DFT results

At the r2SCAN+rVV10 level, the Ag(001)/BaTiO₃(001)/SrRuO₃(001) capacitor, listed top to bottom, with SrO-ended SrRuO₃ and tetragonal P4mm BaTiO₃, in short circuit (17 cation planes thick, ending in TiO2, cubic perovskite SrRuO3 and fcc Ag strained to fit the film, abrupt single-domain model, polarized away from the top interface, reached by spontaneous reversal from the opposite polarity, planes counted from the interface that the polarization points away from) (remark: not checked against measurements) shows a N(EF) in cation plane 13 of 0.0010 per eV per cation, a N(EF) in cation plane 14 of 3.9e-05 per eV per cation, a N(EF) in cation plane 15 of 0.0056 per eV per cation, a N(EF) in cation plane 16 of 0.0013 per eV per cation and a N(EF) in cation plane 17 of 0.081 per eV per cation.